First-principles data

crystal  case  method  remark  adsorption energy of the intact molecule, negative when bound [eV]
NH$_{2}$/NH-terminated amorphous Si$_{3}$N$_{4}$ (4.3 NH$_{2}$/nm², 4.3 NH/nm²)  MoO2Cl2 adsorbed on a full inhibitor layer of 1,2-ethanedithiol (bound by ethanedithiol + NH2* → C2H5S2* + NH3; 3.4 per nm²), 1.16 nm² supercell  optB88-vdW//r2SCAN+rVV10  not checked against measurements; one patch of a glass that a learned potential made; the reference layer relaxed to a lower form; the slab has a lower form  -0.70
pristine W(110)  pentakis(dimethylamido)tantalum adsorbed on a full inhibitor layer of bis(dimethylamino)dimethylsilane (bound by SiMe2(NMe2)2 → SiC4H12N* + C2H6N*; 1.3 per nm²), 1.48 nm² supercell  optB88-vdW//r2SCAN+rVV10  not checked against measurements  -0.91
a-SiO$_{2}$ with an OH site density of 4.1 sites/nm²  bis(ethylcyclopentadienyl)ruthenium adsorbed on a full inhibitor layer of trimethoxy(propyl)silane (bound by Si(nPr)(OMe)3 + H* → SiC5H13O2* + CH4O; 2.8 per nm²), less one molecule per cell,, 1.45 nm² supercell  HSE06-D3(BJ)//r2SCAN+rVV10  not checked against measurements; one patch of a glass that a learned potential made; the slab has a lower form  -0.84
pristine TiN(100)  (1-ethyl-1,4-cyclohexadiene)(ethylbenzene)ruthenium adsorbed on a full inhibitor layer of bis(dimethylamino)dimethylsilane (bound by SiMe2(NMe2)2 → SiC4H12N* + C2H6N*; 1.1 per nm²), less one molecule per cell,, 1.78 nm² supercell  optB88-vdW//r2SCAN+rVV10  not checked against measurements  -1.34
NH$_{2}$/OH/NH-terminated amorphous Si$_{2}$N$_{2}$O (1.7, 3.4 and 3.4 groups/nm², respectively)  butanethiol adsorbed, 1.18 nm² supercell  ωB97M-V//r2SCAN+rVV10  not checked against measurements; one patch of a glass that a learned potential made; the slab has a lower form  -0.73
a-HfO$_{2}$ with an OH site density of 6.7 sites/nm²  FC6H4NH2 adsorbed, 1.19 nm² supercell  r2SCAN+rVV10  not checked against measurements; one patch of a glass that a learned potential made  -1.42
a-Al$_{2}$O$_{3}$ with an OH site density of 7.2 sites/nm²  MoCl5 adsorbed on a full inhibitor layer of butylsilane (bound by SiH3(nBu) + H* → SiC4H11* + H2; 2.7 per nm²), 1.11 nm² supercell  rev-vdW-DF2//r2SCAN+rVV10  not checked against measurements; one patch of a glass that a learned potential made; the slab has a lower form  -0.88
bare Ru(0001)  tricarbonyl(trimethylenemethane)ruthenium adsorbed on a full inhibitor layer of 3-hexyne (bound by hexyne → C6H9* + ½ H2; 3.2 per nm²), less one molecule per cell,, 1.57 nm² cell  rev-vdW-DF2//r2SCAN+rVV10  not checked against measurements  -0.39